First-principles data

| Formula | Space group | Case | Method | Remark | Result |
|---|---|---|---|---|---|
| amorphous Ga-Zn mixed oxide with a molar Ga-to-Zn ratio of 5:1 | - | O atom (bonded to 4 Ga; to 3 Ga without the defect; 3.41 Å from the defect) at an O vacancy holding one H (charge -1; as H on metal; the missing O was bonded to 3 Ga; nearest metals Ga at 1.5 Å, Ga at 1.7 Å, Ga at 1.9 Å, Ga at 3.3 Å and Ga at 3.5 Å) | LAK on r²SCAN geometries | such values missed their lab check; a learned potential made the glass; metals trap two of the electrons, and in HSE06 such forms are almost never as stable as charge +1 | NQCC C_Q for ¹⁷O -1.60 MHz |
| non-crystalline SiO2 with 4.1 surface OH groups per square nanometer | - | reaction O-H* + SiH3Cl → O-SiH2Cl* + H2, 1.45 nm² cell, gas at 10 Pa | transition-state theory on rev-vdW-DF2//r²SCAN+rVV10 | this method missed its lab check on sticking probabilities; one patch of a glass that a learned potential made; the slab has a lower form; with estimated vibrations | log₁₀ of the net reaction rate per surface site (s⁻¹) at 150 °C, side reactions ignored -8.1; log₁₀ of the net reaction rate per surface site (s⁻¹) at 250 °C, side reactions ignored -6.5; log₁₀ of the net reaction rate per surface site (s⁻¹) at 350 °C, side reactions ignored -5.3; log₁₀ of the net reaction rate per surface site (s⁻¹) at 450 °C, side reactions ignored -4.5 |
| the reaction CCHCCH2O* + O* → CCHCCHO* + OH* on Ru(10-11) | - | - | RPBE//rev-vdW-DF2 | - | activation barrier from reactants adsorbed at infinite separation 1.71 eV |
| Y–O bond cleavage in Y(OH)F(H2O)-OY(OH)2(H2O) (a cluster model of Y2O3) by H3PO4 in aqueous solution | - | 3 further explicit waters, etchant at 1 mol/L, a path on which the metal first binds the new group | ωB97M-V/C-PCM//B3LYP-D4 | this method missed its lab check; the vibrations don't confirm a saddle; the metal has fewer neighbors than in many solids, so may react far more easily than its film; the metal may hold too few waters; ωB97M-V's barriers on metals are below measured ones; forms with a further bridge, which can be much lower, were left out | Gibbs energy of activation at 25 °C taken as the largest increase from the reactants or any preceding minimum 21.6 kJ mol⁻¹; log10 of the per-bond transition state theory rate in s⁻¹ at 25 °C in 1 M etchant 9.0 |
| gas-phase dissociative ionization e⁻ + GaH2(OSiMe3) → GaH2⁺ + OSiMe3 + 2 e⁻ | - | - | B2GP-PLYP-D3(BJ)//ωB97X-D3(BJ) | not checked against measurements | Eth (thermochemical, 0 K) 11.85 eV |
| Sc-doped wurtzite AlN with Sc on 8.33% of cation sites | - | (0001) film at 0% biaxial strain, one quasi-random Al44Sc4N48 cell, uniform polarization reversal through the layered hexagonal structure | r²SCAN+rVV10 | this method missed its lab check; real films switch at far lower fields | theoretical intrinsic coercivity from the steepest slope of the polarization-reversal path, forward 35.2 MV/cm; intrinsic coercive field from the maximum slope of the switching path, backward 35.2 MV/cm |
| bare Pt(111) | - | ordered monolayer of the thiol C8H18S (R-SH → RS* + ½ H2, R = octyl) | r²SCAN+rVV10 on rev-vdW-DF2 geometries | this kind of calculation missed its lab check | surface coverage that minimizes the energy per molecule (out of 3.75, 4.28 and 5) 3.75 molecules/nm² |
| ZrSi2-type LuGe2 | - | r2SCAN structure, axes c < a < b | HSE06 + Boltzmann transport with a constant mean free path | not checked against measurements | transverse Lorentz-force magnetoresistance Δρ/ρ (mean over three axes, B × MFP = 100 T nm) 2.0 %; transverse Lorentz-force magnetoresistance Δρ/ρ (mean over three axes, B × MFP = 1000 T nm) 46 %; orbital LMR at B × MFP = 100 T nm (mean of three axes) 0.93 %; orbital LMR at B × MFP = 1000 T nm (mean of three axes) 19 % |
| a single Rh adatom at an A step (with a square microfacet), with Ti in every second site of its edge, of Rh(111) | - | - | transition-state theory on RPBE with PBEsol's prefactor | the same calculation in r2SCAN+rVV10 missed its lab check on barriers; the added element's arrangement is assumed | jump rate per path over the step edge to the lower terrace at 25 °C 43 s⁻¹; jump rate per path over the step edge to the lower terrace at 100 °C 6100 s⁻¹; jump rate per path over the step edge to the lower terrace at 250 °C 1.7e+06 s⁻¹; jump rate per path over the step edge to the lower terrace at 400 °C 4e+07 s⁻¹ |
| InGaZnO4 (amorphous) | - | Ga atom (bonded to 4 O; to 5 O without the defect; 2.70 Å from the defect) at an O vacancy holding two H (charge +2; as one H on metal and a hydroxyl; the missing O was bonded to 1 Ga and 3 Zn; nearest metals Zn at 1.8 Å, Zn at 1.9 Å, Zn at 2.7 Å, Ga at 3.1 Å and In at 3.4 Å) | LAK on r²SCAN geometries | such values missed their lab check; a learned potential made the glass | ⁷¹Ga QCC (C_Q) -19.3 MHz |
| wurtzite aluminum nitride | No. 186 | H in an interstitial position, charge 0, spin 1/2, about C3v symmetry, nucleus: Al with 4 N at 1.89 Å, 3.8 Å from the atom with the most spin, mean of 3 alike | DD-PBE0 on HSE06 geometries | this charge is never the stable one; the isotropic part lacks core polarization | isotropic hyperfine parameter a for ²⁷Al 3.10 MHz; ²⁷Al anisotropic hyperfine constant b (A∥ = a + 2b) 0.59 MHz |
| ligand redistribution VOCl3(g) + BH3(g) → VH(O)Cl2(g) + BH2Cl(g) | - | - | ωB97X-D3(BJ) | - | ΔS_rxn at 298 K and 1 bar 29.2 J/(mol K); zero-point vibrational energy contribution to the heat of reaction 0.4 kJ mol⁻¹ |
| ZrSiO4 | I41/amd | vacancy of O, charge 0, atom: O with 1 Si at 1.65 Å and 2 Zr at 2.14 to 2.24 Å, 2.4 Å from the defect | HSE06 ΔSCF on r²SCAN geometries | such values missed their lab check | ΔEB(O 1s) relative to the perfect crystal 0.21 eV |
| gaseous GeH2(NMe3) | - | name: dihydrido(trimethylamine)germanium | ωB97X-D3(BJ) | - | zero-point vibrational energy 3.769 eV |
| polar orthorhombic (Pca21) ZrO2 with Ba on 3.12% of the cation sites and compensating vacancies on 1.56% of the O sites | - | (111) film at -2% biaxial strain, one quasi-random Zr31BaO63 cell, uniform polarization reversal with the polar and spacer layers swapping roles | r²SCAN+rVV10 | not checked against measurements | ΔEsw (switching barrier) 47.3 meV per formula unit; energy difference between the reversed and initial states at fixed dopant positions 42.6 meV per formula unit; spontaneous polarization Ps (half the switched charge along c) 50.8 μC cm⁻²; spontaneous polarization in the film thickness direction 30.3 μC cm⁻² |
| the aqueous cleavage of the Si-N bond of Si(NH2)-NH at a corner of the cage Si4(NH)6, whose other corners bear H (a cluster model of silicon nitride) by HF2⁻ | - | 3 further explicit waters, etchant at 1 mol/L, associative path | LC-ωPBE-D3(BJ)/SMD//B3LYP-D4 | this method missed its lab check; ωB97M-V's Si-N barriers are far below those from measured etch rates | Gibbs energy of activation at 25 °C taken as the largest increase from the reactants or any preceding minimum 37.3 kJ mol⁻¹; log10 of the per-bond transition state theory rate in s⁻¹ at 25 °C in 1 M etchant 6.3 |